Within r²SCAN, MnRhSi [Ima2, orthorhombic] is found to have an energy of formation of -0.7 eV per atom.
Within r²SCAN, Mg3ScS4 [Cmmm] is found to have an energy of formation of -1.7 eV per atom.
Within r2SCAN+rVV10, EuZnCl4 [I4_1/a, tetragonal] is found to have an energy of formation of -2.1 eV per atom.
Within r²SCAN, Y3Mg3Rh2Ir [P-62m, hexagonal] is found to have an energy of formation of -0.7 eV per atom.
tetragonal adamantane (C10H16) was studied in r2SCAN+rVV10, where its energy of formation equals -0.2 eV per atom.
RhSbSe [Pmn2_1, orthorhombic] was studied in r²SCAN, where its energy of formation equals -0.6 eV per atom.
CaMgPt2Ge2 [P-3m1, trigonal] was studied in r²SCAN, where its energy of formation equals -0.8 eV per atom.
Hg3Tl6SeS2 [C2/m, monoclinic] was studied in r2SCAN+rVV10, where its energy of formation equals -0.3 eV per atom.
Sc4MgPd2Zn [R-3m] was studied in r²SCAN, where its energy of formation equals -0.5 eV per atom.
BeIn2I4 [P2_1, monoclinic] was studied in r2SCAN+rVV10, where its energy of formation equals -0.6 eV per atom.
RaYbAgSe3 [Cmcm, orthorhombic] was studied in r2SCAN+rVV10, where its energy of formation equals -1.6 eV per atom.
Within r²SCAN, SrCu10In [Pmmm] is found to have an energy of formation of 0.0 eV per atom.
Within r²SCAN, Mn2Rh [Pnma] is found to have an energy of formation of -0.4 eV per atom.
Within r²SCAN, Ni2TeSe [R3m, rhombohedral] is found to have an energy of formation of -0.2 eV per atom.
Sr3ScP3 [Pnma] was studied in r2SCAN+rVV10, where its energy of formation equals -1.4 eV per atom.
Within r²SCAN, Li6O(AsO4)Br [F-43m, cubic] is found to have an energy of formation of -2.0 eV per atom.
Within r²SCAN, Zn2Ga5Al5 [C2/m, monoclinic] is found to have an energy of formation of 0.1 eV per atom.
Within r²SCAN, Sr4O(SeO3)Se2 [Pm, monoclinic] is found to have an energy of formation of -2.2 eV per atom.
Tl4Pr3DyS8 [R-3m, rhombohedral] was studied in r2SCAN+rVV10, where its energy of formation equals -1.7 eV per atom.
Within r2SCAN+rVV10, Ba3MgUS6 [R-3c, rhombohedral] is found to have an energy of formation of -2.2 eV per atom.
Within r²SCAN, yttrium oxytungstate [P2_12_12_1, orthorhombic] is found to have an energy of formation of -3.3 eV per atom. As measured, Y2WO6 (P2/c) has a formation enthalpy of -2929 kJ/mol.
Cs2BeGeO4 [Fddd, orthorhombic] was studied in r²SCAN, where its energy of formation equals -2.1 eV per atom.
Sc4CoRh3 [P4/mmm, tetragonal] was studied in r²SCAN, where its energy of formation equals -0.9 eV per atom.
Within r²SCAN, Mg3In5 [Cm, monoclinic] is found to have an energy of formation of -0.1 eV per atom.